Simulation summary

r²SCAN-D4//ωB97X-D3(BJ) run on gaseous HfF(NH3), name: amminefluorohafnium (remark: not checked against measurements) finished: vertical ionisation energy (VIE) = 5.85 eV, adiabatic ionization energy = 5.80 eV, VEA = 0.18 eV
ωB97M-V//ωB97X-D3(BJ) run on gaseous GeF(OH)3, name: fluorotrihydroxygermane finished: O 2p AO contribution to the ionized MO (vertical ionization) = 97 %, root-mean-square radius of the orbital emptied on vertical ionisation = 1.8 Å
r²SCAN+rVV10 run on one gold atom on an unsupported, defect-free monolayer of 1H-MoS₂, adatom at its adsorption site, supercell with 81 sheet atoms finished: highest occupied molecular orbital (HOMO) energy with respect to the vacuum on the atom's side of the sheet = -5.26 eV, ε_LUMO relative to E_vac on the atom's side = -4.49 eV
PBE0-D3(BJ)//ωB97X-D3(BJ) run on fragmentation of the vapor-phase pyridine complex GaBr₃(C5H5N) on electron capture into Br⁻ and GaBr₂(C5H5N), py: pyridine (remark: not checked against measurements) finished: minimum energy thermochemically required for the reaction at 0 K = 0.53 eV
ωB97M-V/SMD//B3LYP-D4 run on the aqueous cleavage of the Si-N bond of Si(NH2)2(OH)-NHSiH3 (a cluster model of silicon nitride) by HO2⁻ (keeping its O-O bond), 3 further explicit waters, etchant at 1 mol/L, an alternative to the lowest path found, associative path (remark: this method missed its lab check; ωB97M-V's Si-N barriers are far below those from measured etch rates) finished: free energy of activation ΔG_act (25 °C, max. rise from reactants or any prior minimum) = 46.8 kJ mol⁻¹
DFT (r2SCAN) run on Hf₀.₅Zr₀.₅O₂:(Sc,W) in the polar Pca2₁ phase, on 6.25% and 3.12% of cation sites respectively, fully relaxed Zr₁₅Hf₁₄Sc₂WO₆₄ supercell, one special quasi-random structure (remark: not checked against measurements) finished: bulk modulus (Voigt–Reuss–Hill average) = 199 GPa, Hill average of the shear modulus, μ_H = 108 GPa
B3LYP-D4/C-PCM with no outer waters run on aqueous species VOF₂(H₂O)₃⁺, distorted octahedral, S = 0 finished: max. harmonic vib. freq. = 3823 cm-1
ωB97X-D3(BJ) run on gas-phase reaction Si(OCH3)3(CH2CH2CH3) + Si(O)(OSiH3)3 → Si(OCH3)3(CHCH2CH3) + Si(OH)(OSiH3)3, second reactant: a molecular model of a non-bridging oxygen, which is an Si-O radical; surface modeled: silica finished: reacting C-H bond length in reactant 1 = 1.10 Å, Mayer bond order of the first reactant's reacting carbon–hydrogen bond = 0.90, net atomic charge on the first reactant's reaction-site C from Hirshfeld population analysis = -0.19 e
DFT (PBEsol) run on hydroxylated (0001) face of wurtzite-phase ZnO with bridging OH at an areal density of 5.6 nm⁻², band of the symmetric C-H stretch of CH3 bonded to Si (3 modes per cell) at the reacting site after the step O-H* + SiMe3(NMe2) → O-SiMe3* + HNMe2, simulation cell of 1.1 nm² (remark: not checked against measurements; the slab has an unscreened polarization field; the product may have lower forms; rough, from few k-points) finished: infrared band strength per cell, summed over the two in-plane axes = 36 km/mol
r²SCAN+rVV10 run on GeCl4 adsorbed on hydroxylated anatase TiO2(001), with 4.7 terminal OH per nm², coverage 0.78 per nm², intact (remark: the real surface's reconstruction is left out) finished: shortest H···Cl hydrogen-bond distance (surface O-H donor) = 2.36 Å, largest change in Ge-Cl bond length on adsorption = 0.017 Å
r²SCAN+rVV10 run on PCl₃ adsorbed on a bare NiAl(110) slab, coverage 1.08 × 10¹⁴ cm⁻², molecular state (remark: at best metastable, as a reacted form is lower in r2SCAN+rVV10) finished: minimum P-Ni distance between adsorbate P and surface Ni = 2.10 Å, largest change in P-Cl bond length on adsorption = 0.026 Å
B2GP-PLYP-D3(BJ)//ωB97X-D3(BJ) run on gaseous RuMeCl2⁺, triplet, cation of: dichloro(methyl)ruthenium (remark: the singlet is spin-contaminated, so the true gap is probably about twice this; a ground state's spin is unsure) finished: singlet–triplet splitting ΔE_ST (singlet minus triplet, no ZPE) = 0.28 eV
optB88-vdW//rev-vdW-DF2 run on formation of TiCpCl2* + AlH₃Cl* from TiCpCl3* + AlH₃* on the Al-terminated Al₃Ti(110) slab (remark: the same calculation in rev-vdW-DF2 missed its lab check; only an estimate, as no saddle converged) finished: E_act vs. separately adsorbed reactants = 0.56 eV
PBE0-D3(BJ)//ωB97X-D3(BJ) run on gas-phase dissociative electron attachment e⁻ + Si(NH2)(OMe)3 → Si(NH2)(OMe)2 + OCH3⁻ (remark: not checked against measurements) finished: minimum energy thermochemically required for the reaction at 0 K = 3.60 eV
hybrid DFT (HSE06) run on N_O defect in a-In-Ga-O (In/Ga = 1/1), E_F at CBM, vs. ½N₂ and ½O₂, original O-site coordination: 1 Ga (2.02 Å) + 3 In (2.09, 2.17, 2.33 Å) (remark: a learned potential made the glass; not checked against measurements, and a related check on crystals missed; one site in one model) finished: formation energy in charge state +1 = 6.01 eV, formation energy in charge state -1 = 3.08 eV
r²SCAN-D4/SMD//B3LYP-D4 run on reaction Si(SiH₃)(OH)₂-SiH₃ + NH₂O⁻ (Si-Si cleavage, aqueous, Si cluster model), explicit solvation by 3 further H2O, 1 mol dm⁻³ etchant, by an associative mechanism (remark: this method missed its lab check) finished: free energy of activation ΔG_act (25 °C, max. rise from reactants or any prior minimum) = 36.0 kJ mol⁻¹, log10 of the per-bond transition state theory rate in s⁻¹ at 25 °C in 1 M etchant = 6.5
PBEsol ΔSCF on r²SCAN+rVV10 geometries run on bare Mo(110), C atom (bonded to H, 2 C and Ru; one of 5 alike) of intact adsorbed RuCpEt(CO)2, coverage 0.89 per nm² (remark: its lab check passed, but had no case like this) finished: carbon 1s electron binding energy below the Fermi level after calibration against a single experimental peak = 284.83 eV
PBEsol + Landauer transport run on S replacing Ni at a (111) twin boundary in NiSi (MnP-type), solute concentration per unit boundary area: 0.88 nm⁻² (remark: the same calculation in r2SCAN missed its lab check on pure metals' clean boundaries; may not be converged) finished: excess specific resistance relative to the clean boundary = -0.030 fΩ m², specific resistance = 1.44 fΩ m², mean reflection coefficient for electrons = 47.3 %, Landauer G/A = 0.3274 ×10¹⁵ S/m²
DD-PBE0 on HSE06 geometries run on c-In₂O₃, Oᵢ defect, charge +1, spin 1/2, about C1 symmetry, nucleus: O with 1 O at 1.32 Å and 2 In at 2.20 to 2.27 Å, 1.32 Å from the atom with the most spin finished: a_iso(¹⁷O) = -33.3 MHz, A_dip(¹⁷O) (A∥ = A_iso + 2A_dip) = -70.5 MHz, ¹⁷O nuclear quadrupole coupling e²Qq/h = -14.4 MHz, N↑ − N↓ in the atom's Voronoi cell = 0.393 electrons
r²SCAN + a Boltzmann size-effect model run on ZrNi₂Si₂ (I4/mmm, No. 139), monocrystalline, zero surface specularity, mean over crystallographic orientations (remark: not checked against measurements; its bulk resistivity comes from a calculation that missed its lab check) finished: ρ(295 K) of a square wire, w = h = 5 nm = 33.9 uOhm cm, ρ(295 K) of a square wire, w = h = 10 nm = 23.5 uOhm cm, ρ(295 K) of a square wire, w = h = 20 nm = 18.3 uOhm cm, ρ(295 K) of a square wire, w = h = 50 nm = 15.2 uOhm cm
harmonic transition-state theory on r²SCAN+rVV10//rev-vdW-DF2 run on decomposition of adsorbed SiF₃CH₃ to adsorbed SiF₂CH₃ and adsorbed F on silicon-terminated tetragonal MoSi₂(112) with 14.5 preadsorbed fluorine atoms per square nanometer, A = 1.24 nm² (remark: the same calculation in rev-vdW-DF2 missed its lab check on clean surfaces' barriers; the surface itself rearranges; the layer rearranges into a higher form than its reference, and a lower one may exist; an adsorbed state may be short-lived; the layer has a lower arrangement that the search missed; counts from the reactant's rearranged layer; the top may be too high, as its layer is in a higher form than the reactant's; may include a further rebuilding of the surface) finished: base-10 logarithm of the per-site reverse rate constant in s⁻¹ at 300 °C and unit coverages = -0.1
hybrid DFT (HSE06) run on oxygen interstitial near the heterointerface of an amorphous HfO₂ film on amorphous SiO₂, a-SiO₂, distance to interface 2 = 0.7 Å, q = 0: bonds to 1 Hf + 1 Si, q = -2: bonds to 2 Hf + 1 Si (remark: one site in one model; the defect moves or rebonds away from this site; its depth differs with its charge; this method missed its lab check) finished: (0/-2) charge transition level above the a-HfO₂ VBM = 1.89 eV, trap depth below the conduction band of amorphous HfO₂, 0/-2 transition = 3.66 eV, (0/-2) charge transition level above the a-SiO₂ VBM = 2.36 eV, trap depth below the conduction band of amorphous SiO₂, 0/-2 transition = 5.11 eV
ωB97M-V//ωB97X-D3(BJ) run on gas-phase dissociation Si(OMe)2(OiPr)⁻ → Si(OMe)2 + OiPr⁻ (remark: not checked against measurements) finished: reaction energy for dissociation at 0 K = 2.55 eV
CCSD(T)//ωB97X-D3(BJ) run on the gas-phase dissociative electron attachment e⁻ + TaHCl4 → TaCl4⁻ + H (remark: not checked against measurements; a ground state's spin is unsure) finished: minimum energy thermochemically required for the reaction at 0 K = 0.66 eV